crystal  symmetry  theory  result
K3TbCl6  P21/c  r²SCAN+rVV10  hole mass (at 2° from the normal to the ab plane) 7.5 m_e; hole mass (along b) 36 m_e; hole mass (at 2° from a) 36 m_e
KAg2CrCl6  R3  r²SCAN+U+rVV10  hole mass (in the ab plane) 3.6 m_e; hole mass (along c) 2.6 m_e